crystal  symmetry  system  functional  remark  result
SnSiO4  Cmmm  -4.5% biaxial strain in the (001) plane, other dimensions held  G0W0+BSE  -  refractive index at 589 nm with excitons 1.830
AlB2  No. 191  +2.4% uniaxial strain along [11-20], other dimensions held  MACE-MPA-0 (machine-learned potential)  -  lowest optical phonon at the zone centre (negative if imaginary) 224.9 cm⁻¹
VTiZr4Hf2N4  No. 44  -  optB88-vdW  -  calculated band gap 0.0 eV
ZnTi3N2  No. 194  -  GGA-PBEsol  -  resistivity at 300 K 42 μΩ cm
ZnSr3O  No. 221  -  SevenNet-0 (machine-learned potential)  -  formation energy -1.2 eV per atom
AgTeF6  No. 225  +2.4% biaxial strain in the (111) plane  MS-B86bl  -  density of states within about 0.2 eV of the Fermi level 0.192 states/eV per atom; energy relative to the unstrained cell 1.237 meV/atom; mean in-plane stress, positive in tension 0.527 GPa
AlMg3Ba2  No. 166  -  HSE  -  calculated band gap 0.0 eV
SnLa3O  No. 221  +0.8% biaxial strain in the (001) plane  r²SCAN  -  density of states within about 0.2 eV of the Fermi level 0.955 states/eV per atom; energy relative to the unstrained cell 1.548 meV/atom; mean in-plane stress, positive in tension 1.131 GPa
CuK4CsO2Se  No. 123  +1.5% uniaxial strain along [001], other dimensions held  HSE  -  calculated band gap 2.5 eV
Rb2K2BeAsP  R3m  -  HSE  -  density 2.421 g/cm³; mean distance to the nearest neighbour 2.839 Å; lattice constant a 5.713 Å; lattice constant c 26.50 Å; mean distance from As to its nearest neighbour 2.081 Å; mean distance from P to its nearest neighbour 1.979 Å
Ga4BAs4Sb  No. 160  -  GGA-PBEsol  -  lowest optical phonon at the zone centre (negative if imaginary) 37.82 cm⁻¹
Rb2CaMgF6  Fm-3m  -  HISS  -  Poisson's ratio (Hill average) 0.257; longitudinal speed of sound in a polycrystal 5.427 km/s; transverse speed of sound in a polycrystal 3.106 km/s; elastic Debye temperature 413.4 K
AlGaBP3  No. 156  -0.75% biaxial strain in the (0001) plane  r²SCAN  -  energy relative to the unstrained cell 1.436 meV/atom; mean in-plane stress, positive in tension -1.680 GPa
B2CTe  No. 122  -  PBEsol on HSE06 bands + SOC  -  electron mobility at 300 K (mean over directions) 739.0 cm²/(V s); electron mobility at 300 K (in the basal plane) 1033 cm²/(V s); electron mobility at 300 K (along c) 150.1 cm²/(V s); hole mobility at 300 K (mean over directions) 606.8 cm²/(V s); hole mobility at 300 K (in the basal plane) 618.3 cm²/(V s); hole mobility at 300 K (along c) 583.8 cm²/(V s)
Pb3Ge5  No. 38  -  mBEEF  -  density of states within about 0.2 eV of the Fermi level 0.173 states/eV per atom
In5P4Sb  No. 119  -  SCAN  doubtful: it includes the strain energy of another functional's geometry  formation energy -0.3 eV per atom